Calculated properties

- L11 PtCu (R-3m), neutral Cu vacancy, 32-atom cell: PBEsol density of electronic states g(E) within roughly 0.4 eV on either side of the Fermi level 0.555 states/eV per atom
- BaSn$_5$ (P6/mmm, hexagonal), Sr atom occupying a Ba lattice site, x_Sr = 16.7%: PBEsol (remark: doubtful) density of electronic states g(E) within roughly 0.4 eV on either side of the Fermi level 0.467 states/eV per atom
- TaNb4N5 (Amm2), Cl substituting for N (site 5 of 5), 10% Cl: r²SCAN density of electronic states g(E) within roughly 0.4 eV on either side of the Fermi level 0.226 states/eV per atom
- LiMg$_6$MnO$_8$ (P4/mmm, tetragonal): PBEsol density of electronic states g(E) within roughly 0.4 eV on either side of the Fermi level 0.045 states/eV per atom, spin polarisation near the Fermi level 41.81 %, maximum local spin moment 3.144 μ_B
- Ga$_3$In$_5$Ir$_4$ (P$\bar{4}$3m, cubic), Cd atom occupying a Ga lattice site, 1/6 substitution: PBEsol density of electronic states g(E) within roughly 0.4 eV on either side of the Fermi level 0.427 states/eV per atom
- AgCuIn$_4$ (I422, tetragonal): LDA (remark: doubtful) density of electronic states g(E) within roughly 0.4 eV on either side of the Fermi level 0.367 states/eV per atom
- Hf$_2$Se$_8$TiZr (P$\bar{3}$m1, trigonal), Bi atom occupying a Se lattice site (site 3 of 4), x_Bi = 3.12%: LDA density of electronic states g(E) within roughly 0.4 eV on either side of the Fermi level 0.274 states/eV per atom
- C$_4$Mo$_3$W (Imm2, orthorhombic), Nb atom occupying a W lattice site, 1/4 substitution: PBEsol density of electronic states g(E) within roughly 0.4 eV on either side of the Fermi level 0.238 states/eV per atom
- Hf$_2$N$_6$Nb$_2$TiZr (C2, monoclinic): LDA density of electronic states g(E) within roughly 0.4 eV on either side of the Fermi level 0.358 states/eV per atom
- Ge$_2$MoSi$_4$W$_2$ (Imm2, orthorhombic), neutral Si monovacancy (next to 4 Ge, 1 Mo, 1 Si and 4 W), simulation box of 27 atoms: TPSS density of electronic states g(E) within roughly 0.4 eV on either side of the Fermi level 0.367 states/eV per atom
- NbSe$_4$W (Pmma, orthorhombic), Sb atom occupying a Se lattice site (next to 1 Nb and 2 W), 1/16 substitution: GFN1-xTB (tight binding) density of electronic states g(E) within roughly 0.4 eV on either side of the Fermi level 0.730 states/eV per atom
- ZrAl3 (C2/m): PBE density of electronic states g(E) within roughly 0.4 eV on either side of the Fermi level 0.263 states/eV per atom
- rhombohedral Sb (R-3m): PBEsol density of electronic states g(E) within roughly 0.4 eV on either side of the Fermi level 0.222 states/eV per atom
- CoNiSi$_4$ (I4$_1$/amd, tetragonal): LDA density of electronic states g(E) within roughly 0.4 eV on either side of the Fermi level 0.197 states/eV per atom
- HfMoN$_3$Zr (P3m1, trigonal), neutral Zr monovacancy (site 1 of 2), simulation box of 48 atoms: LDA density of electronic states g(E) within roughly 0.4 eV on either side of the Fermi level 0.381 states/eV per atom
- Al$_6$TiW (P4/mmm, tetragonal): LDA density of electronic states g(E) within roughly 0.4 eV on either side of the Fermi level 0.356 states/eV per atom